{"formula": "monazite LaCrO₄", "case": "Cl atom occupying an O lattice site (site 1 of 4), 1 out of 16", "xc": "HSE12", "calculated highest occupied to lowest unoccupied eigenvalue gap [eV]": 2.732, "net magnetic moment of the simulation cell (spin only) [μB]": 5, "maximum site-projected spin moment [μB]": 1.635}
{"formula": "tetragonal TaAs", "sg": "I4₁md", "case": "Cd atom occupying a Ta lattice site, Cd doping level: 5.56%", "xc": "r²SCAN", "calculated highest occupied to lowest unoccupied eigenvalue gap [eV]": 0.000}
{"formula": "tetragonal ScAgCr₂O₈", "sg": "I4̄m2", "case": "neutral vacant O site (3-fold site), supercell size: 36 atoms", "xc": "RS-DDH", "calculated highest occupied to lowest unoccupied eigenvalue gap [eV]": 1.149, "net magnetic moment of the simulation cell (spin only) [μB]": 2, "maximum site-projected spin moment [μB]": 1.206}
{"formula": "rhombohedral Ga₅Al₂As₆Sb", "sg": "R3m", "case": "Sn atom occupying an Al lattice site (next to 4 As), 1 out of 6", "xc": "HSE06", "calculated highest occupied to lowest unoccupied eigenvalue gap [eV]": 0.000}
{"formula": "trigonal TiPt₂S₅Se", "sg": "P3m1", "case": "Sb atom occupying a Se lattice site, 1 out of 4", "xc": "HSE06+D3(BJ)", "calculated highest occupied to lowest unoccupied eigenvalue gap [eV]": 0.000}
{"formula": "orthorhombic VOF₂", "sg": "Pnn2", "case": "Mn atom occupying a vanadium lattice site, 1 out of 8", "xc": "HSEsol", "calculated highest occupied to lowest unoccupied eigenvalue gap [eV]": 0.644, "net magnetic moment of the simulation cell (spin only) [μB]": 10, "maximum site-projected spin moment [μB]": 3.478}
{"formula": "CsKCd2Sb2", "sg": "P-3m1", "case": "neutral Sb-on-Cd antisite, 24-atom cell", "xc": "HSE06", "calculated highest occupied to lowest unoccupied eigenvalue gap [eV]": 0.000}
{"formula": "orthorhombic Mg₂C₃", "sg": "Pnnm", "case": "Na atom occupying a Mg lattice site, 1 out of 16", "xc": "DD-r2SCANH", "calculated highest occupied to lowest unoccupied eigenvalue gap [eV]": 0.000}
{"formula": "monoclinic V₃GaO₈", "sg": "Cm", "xc": "HSE06", "calculated highest occupied to lowest unoccupied eigenvalue gap [eV]": 0.811, "maximum site-projected spin moment [μB]": 0.998}
{"formula": "Sc7NiCl12", "sg": "R-3", "case": "Ca substituting for Sc (next to 6 Cl), 1 in 14", "xc": "HSE06", "calculated highest occupied to lowest unoccupied eigenvalue gap [eV]": 1.145, "net magnetic moment of the simulation cell (spin only) [μB]": 1, "maximum site-projected spin moment [μB]": 0.676}
{"formula": "triclinic PbSnS₂", "sg": "P1̄", "case": "Au atom occupying a Sn lattice site, 1 out of 8", "xc": "r2SCAN+SOC", "calculated highest occupied to lowest unoccupied eigenvalue gap [eV]": 0.000}
{"formula": "Ge15Si", "sg": "Fmm2", "case": "Al substituting for Ge (site 4 of 5), 1 in 30", "xc": "PBEsol", "calculated highest occupied to lowest unoccupied eigenvalue gap [eV]": 0.000}
{"formula": "tetragonal RbKCd₂As₂", "sg": "P4mm", "case": "Ba atom occupying a Rb lattice site, 1 out of 4", "xc": "PBEsol", "calculated highest occupied to lowest unoccupied eigenvalue gap [eV]": 0.000}
{"formula": "monoclinic GaAl₃B₂P₆", "sg": "C2", "case": "Si atom occupying a P lattice site (next to 2 Al and 2 B), 1 out of 18", "xc": "HSE06", "calculated highest occupied to lowest unoccupied eigenvalue gap [eV]": 0.454, "net magnetic moment of the simulation cell (spin only) [μB]": 1, "maximum site-projected spin moment [μB]": 0.165}
{"formula": "BaCu2S2", "sg": "I4/mmm", "xc": "HSE06", "calculated highest occupied to lowest unoccupied eigenvalue gap [eV]": 1.469}
{"formula": "monoclinic In₈N₃P₂As₃", "sg": "Pm", "case": "Se atom occupying a P lattice site (site 2 of 2), 1 out of 4", "xc": "optB86b-vdW", "calculated highest occupied to lowest unoccupied eigenvalue gap [eV]": 0.000}